Calculated properties

According to HSE06 (relaxed in HSE06) + transition-state theory with r²SCAN prefactors, interstitial H in amorphous In-Ga-Zn oxide (In:Ga:Zn = 1:3:6) (mean over samples) (remark: a learned potential made the glass; the activation energy is too high, to judge by measurements) has a log10(D [cm²/s]) (q = +1, T = 100 °C) of -16.7, a log10(D [cm²/s]) (q = +1, T = 200 °C) of -13.4, a log10(D [cm²/s]) (q = +1, T = 300 °C) of -11.3 and a log10(D [cm²/s]) (q = +1, T = 400 °C) of -9.9.
According to DD-PBE0 + transition-state theory with r²SCAN prefactors, oxygen vacancy in amorphous InGaZnO4 (cooling rate 270 K/ps) (independent structural model 5 with 168 atoms) (remark: a learned potential made the glass; not checked against measurements; corrected for the glass's own relaxation; a lower path may be missing) has a log10 defect diffusivity (cm²/s), 100 °C, EF at conduction band minimum, trapping at q = 0 of -31.7, a log10 defect diffusivity (cm²/s), 200 °C, EF at conduction band minimum, trapping at q = 0 of -25.3, a log10 defect diffusivity (cm²/s), 300 °C, EF at conduction band minimum, trapping at q = 0 of -21.1 and a log10 defect diffusivity (cm²/s), 400 °C, EF at conduction band minimum, trapping at q = 0 of -18.2.
At the r²SCAN + transition-state theory level, H_i defect in amorphous In-Ga oxide, cation ratio In:Ga = 2:1 (independent structural model 3 with 180 atoms) (remark: a learned potential made the glass; the activation energy is too high, to judge by measurements) shows a log10(D [cm²/s]) (q = +1, T = 100 °C) of -19.9, a log10(D [cm²/s]) (q = +1, T = 200 °C) of -15.9, a log10(D [cm²/s]) (q = +1, T = 300 °C) of -13.3 and a log10(D [cm²/s]) (q = +1, T = 400 °C) of -11.4.
According to HSE06 + transition-state theory with r²SCAN prefactors, H interstitial in 2:1:3 (In:Ga:Zn) amorphous In-Ga-Zn oxide (independent structural model 2 with 162 atoms) (remark: a learned potential made the glass; the activation energy is too high, to judge by measurements) has a log10(D [cm²/s]) (q = +1, T = 100 °C) of -16.5, a log10(D [cm²/s]) (q = +1, T = 200 °C) of -13.2, a log10(D [cm²/s]) (q = +1, T = 300 °C) of -11.1 and a log10(D [cm²/s]) (q = +1, T = 400 °C) of -9.7.
According to DD-PBE0 + transition-state theory with r²SCAN prefactors, H interstitial in 4:1:1 (In:Ga:Zn) amorphous In-Ga-Zn oxide (independent structural model 3 with 174 atoms) (remark: a learned potential made the glass; the activation energy is too high, to judge by measurements) has a log10(D [cm²/s]) (q = +1, T = 100 °C) of -19.4, a log10(D [cm²/s]) (q = +1, T = 200 °C) of -15.6, a log10(D [cm²/s]) (q = +1, T = 300 °C) of -13.0 and a log10(D [cm²/s]) (q = +1, T = 400 °C) of -11.2.
At the HISS + transition-state theory with r²SCAN prefactors level, H interstitial in 10:1:1 (In:Ga:Zn) amorphous In-Ga-Zn oxide (independent structural model 2 with 177 atoms) (remark: a learned potential made the glass; the activation energy is too high, to judge by measurements) shows a log10(D [cm²/s]) (q = +1, T = 100 °C) of -24.7, a log10(D [cm²/s]) (q = +1, T = 200 °C) of -19.3, a log10(D [cm²/s]) (q = +1, T = 300 °C) of -15.8 and a log10(D [cm²/s]) (q = +1, T = 400 °C) of -13.4.
At the HSE06 + transition-state theory with r²SCAN prefactors level, oxygen vacancy in amorphous In–Zn–O (In:Zn = 1:1) (averaged across samples) (remark: a learned potential made the glass; not checked against measurements) shows a log10(D [cm²/s]) (q = +2, T = 100 °C) of -18.6, a log10(D [cm²/s]) (q = +2, T = 200 °C) of -15.1, a log10(D [cm²/s]) (q = +2, T = 300 °C) of -12.9 and a log10(D [cm²/s]) (q = +2, T = 400 °C) of -11.3.
According to HISS + transition-state theory with r²SCAN prefactors, O-vacancy defect in amorphous Ga2O3 (independent structural model 1 with 180 atoms) (remark: a learned potential made the glass; not checked against measurements; the highest saddle's energy is only estimated) has a log10(D [cm²/s]) (q = +2, T = 100 °C) of -29.4, a log10(D [cm²/s]) (q = +2, T = 200 °C) of -23.3, a log10(D [cm²/s]) (q = +2, T = 300 °C) of -19.3 and a log10(D [cm²/s]) (q = +2, T = 400 °C) of -16.4.
At the HSE06 + transition-state theory with r²SCAN prefactors level, oxygen vacancy in amorphous In–Ga–O (In:Ga = 1:2) (independent structural model 4 with 180 atoms) (remark: a learned potential made the glass; not checked against measurements; corrected for the glass's own relaxation) shows a log10 defect diffusivity (cm²/s), 100 °C, EF at conduction band minimum, trapping at q = 0 of -17.9, a log10 defect diffusivity (cm²/s), 200 °C, EF at conduction band minimum, trapping at q = 0 of -14.4, a log10 defect diffusivity (cm²/s), 300 °C, EF at conduction band minimum, trapping at q = 0 of -12.2 and a log10 defect diffusivity (cm²/s), 400 °C, EF at conduction band minimum, trapping at q = 0 of -10.7.
At the r²SCAN + transition-state theory level, O-vacancy defect in a-In-Ga-Zn-O of metal composition In:Ga:Zn = 3:1:1 (atomic) (independent structural model 4 with 168 atoms) (remark: a learned potential made the glass; not checked against measurements; the highest saddle's energy is only estimated) shows a log10(D [cm²/s]) (q = +2, T = 100 °C) of -19.6, a log10(D [cm²/s]) (q = +2, T = 200 °C) of -16.1, a log10(D [cm²/s]) (q = +2, T = 300 °C) of -13.7 and a log10(D [cm²/s]) (q = +2, T = 400 °C) of -12.1.
According to r²SCAN + transition-state theory, H interstitial in amorphous In2O3 (independent structural model 3 with 180 atoms) (remark: a learned potential made the glass; the activation energy is too high, to judge by measurements) has a log10(D [cm²/s]) (q = +1, T = 100 °C) of -18.9, a log10(D [cm²/s]) (q = +1, T = 200 °C) of -15.3, a log10(D [cm²/s]) (q = +1, T = 300 °C) of -12.9 and a log10(D [cm²/s]) (q = +1, T = 400 °C) of -11.2.
At the HISS + transition-state theory with r²SCAN prefactors level, H_i defect in amorphous In-Ga oxide, cation ratio In:Ga = 3:1 (independent structural model 3 with 180 atoms) (remark: a learned potential made the glass; the activation energy is too high, to judge by measurements) shows a log10(D [cm²/s]) (q = +1, T = 100 °C) of -19.1, a log10(D [cm²/s]) (q = +1, T = 200 °C) of -15.3, a log10(D [cm²/s]) (q = +1, T = 300 °C) of -12.8 and a log10(D [cm²/s]) (q = +1, T = 400 °C) of -11.0.
According to r²SCAN + transition-state theory, oxygen vacancy in amorphous Ga–Zn–O (Ga:Zn = 1:1) (independent structural model 2 with 162 atoms) (remark: a learned potential made the glass; not checked against measurements; corrected for the glass's own relaxation) has a log10 defect diffusivity (cm²/s), 100 °C, EF at conduction band minimum, trapping at q = 0 of -24.5, a log10 defect diffusivity (cm²/s), 200 °C, EF at conduction band minimum, trapping at q = 0 of -19.7, a log10 defect diffusivity (cm²/s), 300 °C, EF at conduction band minimum, trapping at q = 0 of -16.7 and a log10 defect diffusivity (cm²/s), 400 °C, EF at conduction band minimum, trapping at q = 0 of -14.6.
At the HSE06 (relaxed in HSE06) + transition-state theory with r²SCAN prefactors level, oxygen vacancy in amorphous In–Ga–O (In:Ga = 1:1) (independent structural model 4 with 180 atoms) (remark: a learned potential made the glass; not checked against measurements; corrected for the glass's own relaxation) shows a log10(D [cm²/s]) (q = +2, T = 100 °C) of -22.3, a log10(D [cm²/s]) (q = +2, T = 200 °C) of -17.8, a log10(D [cm²/s]) (q = +2, T = 300 °C) of -14.9 and a log10(D [cm²/s]) (q = +2, T = 400 °C) of -12.9.
At the DD-PBE0 + transition-state theory with r²SCAN prefactors level, H_i defect in amorphous In-Zn oxide, cation ratio In:Zn = 5:1 (independent structural model 2 with 174 atoms) (remark: a learned potential made the glass; the activation energy is too high, to judge by measurements) shows a log10(D [cm²/s]) (q = +1, T = 100 °C) of -15.5, a log10(D [cm²/s]) (q = +1, T = 200 °C) of -12.5, a log10(D [cm²/s]) (q = +1, T = 300 °C) of -10.6 and a log10(D [cm²/s]) (q = +1, T = 400 °C) of -9.2.
At the DD-PBE0 + transition-state theory with r²SCAN prefactors level, O-vacancy defect in a-In-Ga-Zn-O of metal composition In:Ga:Zn = 3:1:2 (atomic) (independent structural model 3 with 168 atoms) (remark: a learned potential made the glass; not checked against measurements; corrected for the glass's own relaxation) shows a log10(D [cm²/s]) (q = +2, T = 100 °C) of -20.5, a log10(D [cm²/s]) (q = +2, T = 200 °C) of -16.4, a log10(D [cm²/s]) (q = +2, T = 300 °C) of -13.8 and a log10(D [cm²/s]) (q = +2, T = 400 °C) of -11.9.